DFT results

At the ωB97M-V/SMD//B3LYP-D4 level, the aqueous cleavage of the Si-Ge bond of SiH2(GeH3)-GeH3 (a cluster model of SiGe) by HCl (3 further explicit waters, etchant at 1 mol/L, its parts already together, direct path with no adduct) (remark: this method missed its lab check; no saddle was found, so a constrained structure stands in for it) shows an electronic energy of the first transition state relative to the separated reactants (Si-Cl forms and Si-Ge breaks) of 83.6 kJ/mol.